First-principles data

Compound & Case & Theory & Remark & Molecular adsorption energy (negative if bound) [eV] \\
\hline
amorphous SiO2 with 4.1 OH per nm² & bis(ethylbenzene)molybdenum adsorbed on a full inhibitor layer of trimethoxy(propyl)silane (bound by Si(nPr)(OMe)3 + H* → SiC5H13O2* + CH4O; 2.8 per nm²), less one molecule per cell,, 1.45 nm² cell & optB88-vdW//r²SCAN+rVV10 & not checked against measurements; one patch of a glass that a learned potential made; the slab has a lower form & -1.21 \\